compound	system	functional	remark	base-10 logarithm of the per-bond Eyring rate in s⁻¹ at 80 °C and a pre-associated etchant concentration of 1 mol L⁻¹
Si-H oxidation in Si(SiH3)(OH)2-H by H2O2 with HCl in water (Si cluster model)	stepwise oxidation mechanism, with 3 additional explicit waters, etchant as a preformed complex at 1 M	r²SCAN-D4/SMD//B3LYP-D4	this method missed its lab check; the change with temperature is unreliable	1.9